Computed values

Compound & Symmetry & Case & Method & Surface energy γ [J m⁻²] \\
\hline
Cu-Sn compound CuSn$_{4}$ & P4/nbm & (101) facet, 6.4 Å thick film & r2SCAN+SOC & 0.41 \\